Relaxed structures from a DFT study of Ni on In's site at the perfect screw dislocation in InP (F-43m)

They can include metastable forms and reference structures, such as a clean host or a free molecule. Learned potentials proposed many of the starting structures, and made any amorphous part.

The defect in the dipole's cell (In287NiP288, charge +1, net moment 2 μB), relaxed in r2SCAN:
576
Lattice="22.1075 -20.4519 2.0873 21.4886 20.4519 -2.0897 0 0 16.707" pbc="T T T"
In 31.323 10.642 -1.032
P 14.399 9.723 -0.794
P 28.902 9.834 -0.803
In 14.391 7.165 -0.703
P 26.493 6.44 -0.614
P 21.649 9.808 -0.572
In 16.805 10.592 -0.636
In 24.058 10.679 -0.619
P 16.804 13.15 -0.602
In 26.464 14.106 -0.645
P 19.251 6.378 -0.544
In 21.656 7.252 -0.528
P 24.052 13.236 -0.544
In 19.209 14.024 -0.511
In 19.279 3.826 -0.385
P 19.185 16.578 -0.347
In 21.585 17.463 -0.328
In 17.104 0.407 -0.044
In 42.364 0.42 0.026
P 21.491 20.009 -0.028
In 6.021 0.498 0.105
P 26.8 -3.755 0.416
In 14.701 -3.074 0.412
P 5.916 3.037 0.414
In 37.413 3.755 0.432
In 29.213 -2.848 0.507
P 34.995 2.848 0.599
P 12.35 -4.047 0.736
In 8.326 3.848 0.678
In 12.287 -6.564 0.814
P 8.329 6.416 0.783
P 31.628 -7.208 0.866
In 32.55 7.213 0.897
P 10.749 9.779 1.021
P 32.549 9.774 1.017
In 10.746 7.211 1.132
P 9.84 -7.253 1.178
In 34.02 -6.347 1.226
In 30.109 3.832 1.202
P 30.136 6.396 1.213
In 13.17 10.594 1.247
P 33.968 -3.736 1.317
In 27.693 10.699 1.312
P 13.231 2.89 1.379
P 15.616 6.339 1.42
P 27.698 13.26 1.407
P 11.152 -0.614 1.52
In 18.024 7.204 1.528
In 25.276 7.285 1.479
P 18.019 9.762 1.467
P 25.279 9.841 1.457
In 20.427 10.634 1.518
In 15.578 14.006 1.467
P 4.945 -3.787 1.639
In 36.416 -3.014 1.637
In 7.343 -2.878 1.561
P 27.715 3.043 1.614
In 15.627 3.78 1.583
P 22.872 6.41 1.568
P 20.417 13.191 1.575
In 22.824 14.065 1.564
P 20.494 2.968 1.734
In 22.889 3.856 1.718
P 22.79 16.618 1.742
In 27.803 0.507 1.915
P 36.201 -0.466 1.967
In 13.461 0.382 2.004
P 18.208 -0.465 2.112
P 25.427 -0.404 2.059
In 20.598 0.424 2.059
In 38.664 0.389 2.085
In 2.382 0.456 2.08
P 7.237 -0.357 2.171
P 20.803 -17.484 2.399
In 23.207 -16.598 2.409
P 23.122 -3.826 2.394
In 18.285 -3.014 2.385
In 25.524 -2.944 2.45
P 15.887 -3.895 2.525
P 38.639 2.927 2.491
In 4.717 3.877 2.52
P 23.181 -14.043 2.561
In 18.33 -13.256 2.598
In 25.589 -13.174 2.642
In 20.738 -9.82 2.611
P 20.734 -7.26 2.558
In 23.141 -6.383 2.568
P 15.915 -14.135 2.7
P 18.328 -10.697 2.663
P 25.589 -10.611 2.672
P 28.004 -7.173 2.729
In 15.893 -6.45 2.662
P 30.447 -3.745 2.734
In 11.038 -3.02 2.695
In 27.997 -9.738 2.816
P 9.553 3.124 2.838
In 33.824 3.764 2.807
In 13.484 -9.864 2.876
P 13.489 -7.309 2.917
In 30.424 -6.334 2.917
P 33.778 6.329 2.935
In 9.485 0.587 3.088
In 31.331 10.662 3.141
P 35.278 -7.294 3.291
In 8.628 -6.333 3.311
P 31.353 3.116 3.336
P 11.983 6.346 3.271
In 28.911 7.262 3.328
In 11.988 3.773 3.392
P 14.38 9.765 3.382
P 28.914 9.824 3.365
P 8.664 -3.76 3.513
In 32.818 -3.071 3.54
In 14.392 7.199 3.474
In 16.796 10.608 3.538
In 26.46 14.097 3.526
P 19.241 6.359 3.633
P 26.497 6.438 3.561
In 21.646 7.24 3.65
P 21.645 9.797 3.604
In 24.052 10.671 3.557
P 16.787 13.169 3.569
P 24.049 13.227 3.631
P 37.672 -3.886 3.691
P 16.853 2.92 3.719
In 26.497 3.89 3.705
In 19.197 14.035 3.666
In 3.704 -2.951 3.774
In 40.076 -3.013 3.834
P 24.108 3.005 3.822
In 19.259 3.802 3.795
P 19.164 16.592 3.832
In 21.568 17.473 3.854
P 39.984 -0.463 4.103
P 28.897 -0.416 4.139
In 16.898 0.383 4.136
In 24.206 0.462 4.118
In 31.073 0.77 4.088
P 14.461 -0.488 4.249
P 3.533 -0.417 4.159
P 21.828 -0.44 4.152
In 35.279 0.412 4.238
In 42.383 0.421 4.157
In 5.907 0.455 4.246
P 21.457 20.02 4.158
P 24.423 -17.45 4.477
In 19.568 -16.649 4.507
P 19.504 -3.871 4.481
In 21.901 -2.986 4.46
In 19.521 -6.426 4.642
P 26.735 -3.792 4.601
In 14.635 -3.034 4.586
P 5.942 3.017 4.593
In 37.442 3.789 4.637
P 19.548 -14.091 4.671
P 26.8 -14.02 4.737
In 21.958 -13.212 4.655
P 21.952 -10.654 4.702
In 24.363 -9.783 4.747
P 17.117 -7.302 4.734
P 24.355 -7.222 4.679
In 29.148 -2.955 4.739
In 14.711 -13.284 4.826
In 17.119 -9.858 4.765
In 26.763 -6.355 4.786
P 32.996 -0.654 4.84
P 35.035 2.905 4.84
In 29.209 -13.172 4.925
P 14.712 -10.732 4.92
P 29.207 -10.614 4.921
P 12.195 -3.78 4.884
In 8.325 3.962 4.9
P 31.635 -7.251 5.047
In 12.231 -6.374 4.982
P 8.314 6.495 4.974
In 32.561 7.216 5.075
In 31.628 -9.815 5.157
P 10.751 9.788 5.203
P 32.549 9.777 5.187
In 10.753 7.223 5.308
P 9.833 -7.223 5.357
In 34.084 -6.574 5.403
P 30.129 6.446 5.414
P 34.149 -4.048 5.497
In 30.084 3.912 5.532
In 13.172 10.588 5.468
In 27.685 10.689 5.475
P 13.214 2.827 5.59
P 15.607 6.317 5.59
P 18.015 9.758 5.635
P 25.274 9.833 5.632
P 27.681 13.245 5.582
In 7.366 -2.923 5.712
P 22.87 6.405 5.743
In 18.016 7.196 5.702
In 25.274 7.278 5.658
In 20.424 10.633 5.691
P 20.419 13.193 5.744
In 15.583 13.988 5.666
In 22.828 14.07 5.736
P 4.952 -3.802 5.81
In 36.507 -3.073 5.813
P 27.699 3.032 5.805
In 15.614 3.751 5.769
P 20.495 2.965 5.907
In 22.89 3.852 5.898
P 22.802 16.627 5.909
In 9.461 0.55 6.041
P 18.204 -0.478 6.205
P 36.57 -0.532 6.187
In 20.587 0.419 6.193
In 27.713 0.5 6.209
P 7.12 -0.417 6.299
P 25.352 -0.412 6.263
In 38.907 0.405 6.269
In 2.366 0.455 6.291
In 13.36 0.344 6.437
In 18.27 -3.022 6.542
P 20.799 -17.487 6.567
In 23.202 -16.606 6.578
P 23.105 -3.833 6.583
P 23.179 -14.051 6.734
P 20.728 -7.261 6.743
P 15.874 -3.908 6.655
In 25.502 -2.951 6.65
P 38.687 2.93 6.67
In 4.712 3.874 6.67
In 18.338 -13.244 6.779
In 25.587 -13.18 6.82
P 18.329 -10.688 6.848
P 25.578 -10.623 6.847
In 20.738 -9.818 6.793
In 15.891 -6.462 6.82
In 23.135 -6.389 6.753
P 15.927 -14.11 6.895
P 27.983 -7.214 6.9
P 30.419 -3.827 6.897
In 13.482 -9.863 7.013
In 27.991 -9.775 6.99
P 13.478 -7.307 7.012
P 9.542 2.985 6.968
In 33.735 3.779 7.022
In 30.401 -6.391 7.088
In 11.044 -3.129 7.127
P 32.987 -0.668 7.075
P 33.768 6.343 7.124
In 31.324 10.645 7.321
P 11.968 6.339 7.445
In 8.607 -6.355 7.5
In 32.852 -3.189 7.491
P 31.336 2.946 7.536
In 11.94 3.772 7.544
In 28.885 7.304 7.521
P 28.898 9.85 7.543
P 35.277 -7.305 7.559
P 11.154 -0.614 7.61
P 14.396 9.722 7.563
P 8.615 -3.797 7.725
P 26.488 6.434 7.741
In 14.391 7.164 7.652
In 16.804 10.589 7.718
In 24.058 10.679 7.734
In 26.463 14.105 7.704
P 19.252 6.376 7.809
In 21.657 7.249 7.827
P 21.649 9.806 7.78
P 16.802 13.148 7.753
P 24.051 13.237 7.808
In 19.207 14.024 7.844
P 37.672 -3.908 7.921
In 3.718 -2.937 7.942
P 16.887 2.933 7.901
In 26.494 3.883 7.908
In 40.07 -3.022 8.034
P 24.098 3.003 8.007
In 19.282 3.823 7.973
P 19.184 16.578 8.011
In 21.583 17.464 8.029
In 35.189 0.347 8.173
P 3.615 -0.398 8.338
P 21.752 -0.438 8.338
P 28.912 -0.424 8.296
In 17.111 0.406 8.311
In 24.133 0.459 8.315
P 21.487 20.009 8.335
P 14.778 -0.532 8.401
P 39.996 -0.478 8.371
In 42.38 0.42 8.377
In 6.018 0.496 8.459
In 21.87 -2.985 8.637
In 31.255 0.534 8.572
P 24.414 -17.448 8.655
In 19.596 -16.629 8.689
P 19.471 -3.866 8.656
P 19.562 -14.079 8.848
In 21.969 -13.209 8.83
In 19.504 -6.422 8.821
P 26.741 -3.809 8.775
In 14.703 -3.073 8.765
P 5.915 3.036 8.768
In 37.417 3.757 8.793
P 26.802 -14.02 8.915
P 21.957 -10.653 8.88
In 17.105 -9.85 8.946
In 24.365 -9.785 8.926
P 17.096 -7.291 8.915
P 24.356 -7.228 8.857
In 29.146 -2.932 8.887
In 14.698 -13.258 9.01
In 26.764 -6.365 8.96
P 35.013 2.832 8.971
In 8.325 3.846 9.032
In 29.205 -13.153 9.137
P 14.687 -10.696 9.099
P 29.211 -10.597 9.112
P 12.351 -4.046 9.088
P 8.327 6.413 9.139
P 31.633 -7.233 9.229
In 12.288 -6.563 9.168
In 31.639 -9.802 9.343
In 32.554 7.233 9.26
P 10.749 9.773 9.381
P 32.553 9.792 9.373
P 9.84 -7.25 9.529
In 10.745 7.206 9.489
In 34.034 -6.404 9.603
In 30.121 3.945 9.626
P 30.119 6.48 9.575
In 13.172 10.581 9.614
P 34.009 -3.814 9.713
P 13.232 2.89 9.733
In 27.691 10.706 9.665
P 15.616 6.338 9.775
In 25.278 7.286 9.838
P 18.019 9.761 9.821
P 25.279 9.843 9.81
P 27.698 13.266 9.759
In 15.583 13.995 9.83
In 7.342 -2.878 9.913
P 11.155 -0.613 9.873
In 15.628 3.779 9.937
P 22.874 6.408 9.923
In 18.025 7.203 9.882
In 20.427 10.633 9.871
P 20.417 13.19 9.929
In 22.824 14.065 9.917
P 4.944 -3.788 9.991
In 36.443 -3.045 9.997
P 27.74 3.013 9.97
P 20.497 2.967 10.094
In 22.893 3.854 10.086
P 22.79 16.617 10.098
P 36.277 -0.498 10.341
P 25.333 -0.418 10.428
In 13.464 0.382 10.357
In 20.598 0.425 10.436
In 38.71 0.387 10.445
In 2.379 0.455 10.438
In 27.701 0.455 10.351
P 18.208 -0.464 10.474
P 7.236 -0.357 10.524
P 23.095 -3.838 10.749
In 18.285 -3.014 10.744
P 20.808 -17.484 10.752
In 23.21 -16.598 10.763
In 25.491 -2.954 10.809
P 38.652 2.926 10.845
P 23.181 -14.044 10.915
P 20.724 -7.266 10.912
In 23.129 -6.391 10.924
P 15.887 -3.892 10.88
In 4.718 3.877 10.875
In 18.332 -13.256 10.953
In 25.589 -13.177 10.997
P 18.326 -10.698 11.017
P 25.587 -10.616 11.026
In 20.735 -9.824 10.966
In 15.896 -6.446 11.018
In 11.04 -3.019 11.048
P 15.92 -14.134 11.056
P 28 -7.184 11.081
P 30.454 -3.764 11.068
In 13.488 -9.854 11.233
In 27.994 -9.745 11.171
P 9.552 3.123 11.192
In 33.788 3.779 11.162
P 13.491 -7.301 11.271
In 30.419 -6.34 11.268
P 33.788 6.345 11.289
In 9.485 0.586 11.44
In 31.273 0.601 11.486
In 31.332 10.673 11.498
P 11.983 6.345 11.628
P 35.284 -7.312 11.676
In 8.629 -6.33 11.663
P 31.352 3.134 11.693
In 11.988 3.772 11.747
In 28.903 7.295 11.707
P 14.383 9.76 11.746
P 28.91 9.851 11.727
In 14.393 7.195 11.832
P 8.666 -3.757 11.865
In 32.828 -3.038 11.871
P 26.499 6.438 11.915
In 16.798 10.604 11.895
In 24.055 10.672 11.912
P 16.79 13.165 11.931
In 26.462 14.096 11.881
In 26.522 3.883 12.047
P 19.243 6.36 11.988
In 21.648 7.24 12.004
P 21.647 9.797 11.957
P 24.051 13.227 11.984
In 19.199 14.033 12.023
P 37.678 -3.9 12.063
In 3.704 -2.953 12.128
P 16.854 2.92 12.074
In 40.077 -3.018 12.196
P 24.125 3.006 12.184
In 19.26 3.803 12.152
P 19.164 16.59 12.193
In 21.568 17.472 12.212
P 29.044 -0.348 12.418
P 39.978 -0.469 12.486
P 3.533 -0.418 12.516
P 21.839 -0.434 12.531
In 16.899 0.384 12.497
In 42.377 0.42 12.525
In 24.223 0.464 12.527
P 21.456 20.019 12.521
P 14.461 -0.486 12.605
In 35.27 0.386 12.566
In 5.906 0.455 12.6
P 24.424 -17.45 12.833
P 19.506 -3.868 12.84
In 21.903 -2.981 12.823
In 19.575 -16.645 12.862
P 26.738 -3.782 12.939
In 14.637 -3.031 12.942
P 5.942 3.018 12.947
P 19.553 -14.088 13.026
In 21.962 -13.209 13.009
P 24.359 -7.217 13.031
In 19.524 -6.422 13
In 29.132 -2.872 13.013
P 32.957 -0.617 12.989
In 37.435 3.787 12.983
P 26.8 -14.019 13.092
P 21.955 -10.65 13.057
In 17.124 -9.852 13.12
In 24.365 -9.778 13.1
P 17.121 -7.297 13.09
In 26.766 -6.341 13.132
In 14.716 -13.274 13.179
P 12.196 -3.776 13.239
P 35.037 2.892 13.17
In 29.209 -13.17 13.28
P 14.718 -10.723 13.275
P 29.207 -10.612 13.277
In 12.233 -6.368 13.338
In 8.325 3.963 13.254
P 8.315 6.497 13.329
P 31.632 -7.246 13.401
In 32.552 7.226 13.42
In 31.627 -9.809 13.512
P 32.551 9.786 13.541
P 10.75 9.794 13.557
P 9.835 -7.214 13.712
In 10.753 7.228 13.662
In 34.073 -6.552 13.77
In 30.127 3.891 13.844
P 30.132 6.442 13.765
In 13.17 10.598 13.824
In 27.686 10.692 13.842
P 34.126 -4.025 13.855
P 13.213 2.827 13.945
P 15.608 6.315 13.946
P 27.681 13.248 13.942
In 25.277 7.28 14.009
P 18.018 9.757 13.991
P 25.275 9.835 13.987
In 20.427 10.633 14.045
In 15.58 13.995 14.022
In 7.367 -2.923 14.065
P 27.733 3.043 14.148
In 15.612 3.75 14.123
P 22.872 6.409 14.098
In 18.017 7.196 14.056
P 20.423 13.192 14.099
In 22.831 14.069 14.09
P 4.954 -3.803 14.163
In 36.486 -3.08 14.171
In 22.895 3.856 14.247
P 20.498 2.968 14.262
P 22.806 16.625 14.263
In 9.461 0.55 14.394
In 27.919 0.513 14.536
P 18.209 -0.475 14.566
P 36.513 -0.539 14.56
P 25.497 -0.375 14.625
In 20.593 0.422 14.562
In 38.861 0.398 14.641
In 2.365 0.455 14.648
P 7.121 -0.417 14.651
In 13.356 0.345 14.791
P 20.801 -17.486 14.923
In 23.203 -16.604 14.933
P 23.135 -3.814 14.938
In 18.273 -3.019 14.9
P 15.878 -3.905 15.012
In 25.535 -2.917 14.996
P 38.68 2.93 15.02
In 4.713 3.877 15.024
P 23.182 -14.048 15.089
In 18.341 -13.241 15.133
In 20.745 -9.81 15.147
P 20.742 -7.251 15.098
In 23.15 -6.373 15.106
P 15.931 -14.111 15.245
In 25.589 -13.174 15.175
P 18.336 -10.684 15.202
P 25.582 -10.615 15.201
P 27.987 -7.199 15.248
In 15.894 -6.459 15.176
P 30.396 -3.791 15.198
P 32.77 -0.517 15.22
In 27.994 -9.761 15.343
P 9.542 2.986 15.321
In 33.73 3.773 15.332
In 13.484 -9.858 15.366
P 13.481 -7.303 15.367
In 30.399 -6.355 15.431
In 11.044 -3.129 15.481
P 33.76 6.337 15.464
In 32.797 -3.059 15.781
P 31.337 2.865 15.834
P 11.969 6.341 15.797
P 35.273 -7.293 15.916
In 8.607 -6.353 15.857
In 11.939 3.774 15.898
In 28.903 7.282 15.875
P 11.152 -0.613 15.965
P 8.615 -3.796 16.08
Ni 31.2 0.67 16.22
In 26.495 3.889 16.22
P 37.66 -3.902 16.281
In 3.721 -2.937 16.296
P 16.885 2.934 16.254
In 40.06 -3.023 16.39
P 24.106 3.003 16.354
In 35.055 0.368 16.485
In 24.2 0.456 16.65
P 39.975 -0.479 16.732
P 3.62 -0.399 16.69
P 21.801 -0.429 16.689
P 29.232 -0.293 16.66
P 14.774 -0.533 16.755
P 24.415 -17.447 17.01
In 19.592 -16.63 17.042
P 19.487 -3.86 17.01
In 21.889 -2.976 16.989
P 19.564 -14.078 17.202
In 21.972 -13.202 17.184
P 21.967 -10.643 17.233
P 24.381 -7.203 17.21
In 19.511 -6.417 17.174
P 26.805 -14.016 17.269
In 17.106 -9.849 17.298
In 24.376 -9.766 17.279
P 17.102 -7.289 17.268
In 26.793 -6.325 17.309
In 14.695 -13.263 17.357
In 29.207 -13.145 17.49
P 14.687 -10.699 17.45
P 29.214 -10.587 17.464
In 31.64 -9.783 17.693
